Simulation summary

## Rb3LuF6 (C2/m), O substituting for F (3-fold site), 1 in 18
HSE06 results
ΔE_sub: 4.1 eV